According to DFT-PBE, ordered Hf<sub>0.4</sub>Ti<sub>0.6</sub>N [R-3m] has a D(E) averaged from about 0.2 eV below to about 0.2 eV above E<sub>F</sub> of 0.406 states/eV per atom.
In experiments on unstrained Fe3Pt (ordered fcc, Pm-3m), the ordered moment is 2.7 μB (for Fe). According to DFT-PBE, Fe<sub>3</sub>Pt [P4/mmm] (keeping the MnFe<sub>3</sub> lattice) has a D(E) averaged from about 0.2 eV below to about 0.2 eV above E<sub>F</sub> of 1.306 states/eV per atom, an average Fermi velocity of 2.431 10⁵ m/s, a DOS spin polarization near E<sub>F</sub> of -14.44 % and a largest atomic spin magnetic moment of 2.202 μB.
At the WC level, rocksalt carborundum [Fm-3m] shows a D(E) averaged from about 0.2 eV below to about 0.2 eV above E<sub>F</sub> of 0.143 states/eV per atom.
At the DFT-PBEsol level, CsCl-type TmCd [Pm-3m] shows a D(E) averaged from about 0.2 eV below to about 0.2 eV above E<sub>F</sub> of 4.133 states/eV per atom, an average Fermi velocity of 0.894 10⁵ m/s, a DOS spin polarization near E<sub>F</sub> of -85.10 % and a largest atomic spin magnetic moment of 1.294 μB.